DFT results

When CoB2O3F(NO3) (R3) is calculated with r2SCAN+U+rVV10, the shear modulus μ is 24 GPa and the Young's modulus E is 61 GPa. We ran r²SCAN on PaRu₃B (Pm-3m, No. 221) and found that its shear modulus μ is 118 GPa and its Young's modulus E is 305 GPa.